formula & symmetry & case & functional & mean LTC at room temperature (phonon Boltzmann equation, machine-learned force field) [W/mK] & BTE-calculated κ_latt in the direction of easiest heat flow at room temperature (ML interatomic potential) [W/mK] & lowest principal lattice thermal conductivity (LTC) at room temperature from a phonon BTE calculation with a machine learning potential (MLP) [W/mK] & lattice thermal conductivity anisotropy ratio κ_max/κ_min at room temperature (BTE, machine-learned potential) & direction-averaged LTC in the isotopically pure limit at room temperature (MLP-based phonon BTE) [W/mK] & mode-averaged relative phonon linewidth ⟨Γ/ω⟩ (MLFF + BTE, 300 K) [%] \\
\hline
YPS & Pnma, no. 62 & temperature: 300 & Boltzmann equation in PET-MAD, on a structure that the potential relaxed and DFT didn't & 6.02 & 8.53 & 3.39 & 2.51 & 6.05 & 1.01 \\
sodium cuprate(III) (NaCuO₂) & Pnnm, no. 58 & temperature: 300 & Boltzmann equation in PET-MAD, on a structure that the potential relaxed and DFT didn't & 12.72 & 28.61 & 4.23 & 6.77 & 12.85 & 2.48 \\